With r2SCAN+rVV10, we obtain for Sc-substituted wurtzite AlN (33.3% cation-site substitution) ((0001) layer biaxially strained by 0%, one Al32Sc16N48 quasirandom cell, no configurational averaging) (remark: not checked against measurements) a static relative permittivity εr normal to c at constant strain of 9.41 and a κ33 (static, fixed strain) of 12.93.

Calculations on vacancy-compensated Ca-doped wurtzite AlN (Ca on 12.5% of cation sites, vacancies on 4.17% of N sites) (zero pressure, one Al42Ca6N46 SQS) with PBEsol yield a static relative permittivity εr normal to c at constant strain of 9.99 and a κ33 (static, fixed strain) of 12.15.

With PBEsol, we obtain for wurtzite Al0.75Sc0.25N with In on 4.17% of the cation sites (stress-free, one quasi-random Al34Sc12In2N48 cell) a static relative permittivity εr normal to c at constant strain of 9.75 and a κ33 (static, fixed strain) of 12.78.

Calculations on wurtzite Al0.67Sc0.33N with B on 16.7% of the cation sites ((0001) film at +3% biaxial strain, one quasi-random Al24Sc16B8N48 cell) with LDA (remark: not checked against measurements) yield a static relative permittivity εr normal to c at constant strain of 11.97 and a κ33 (static, fixed strain) of 20.31.

Calculations on Lu-substituted wurtzite Al0.67Sc0.33N (2.08% cation-site substitution) (zero pressure, one Al31Sc16LuN48 SQS) with r2SCAN+rVV10 yield a static relative permittivity εr normal to c at constant strain of 9.51 and a κ33 (static, fixed strain) of 13.04.

Calculations on Zn-Ti co-doped wurtzite GaN with 16.7% Zn and 16.7% Ti on the cation sites ((0001) layer biaxially strained by -2%, one Ga32Zn8Ti8N48 quasirandom cell, no configurational averaging) with LDA (remark: not checked against measurements) yield a static relative permittivity εr normal to c at constant strain of 11.36 and a κ33 (static, fixed strain) of 12.96.

With PBEsol, we obtain for B-substituted wurtzite GaN (4.17% cation-site substitution) ((0001) layer biaxially strained by +2%, one Ga46B2N48 quasirandom cell, no configurational averaging) (remark: not checked against measurements) a static relative permittivity εr normal to c at constant strain of 10.94 and a κ33 (static, fixed strain) of 11.51.

Calculations on Zn-Ge co-doped wurtzite GaN with 16.7% Zn and 16.7% Ge on the cation sites (zero pressure, one Ga32Zn8Ge8N48 SQS) with HSE06 (remark: not checked against measurements) yield a static relative permittivity εr normal to c at constant strain of 9.77 and a κ33 (static, fixed strain) of 10.73.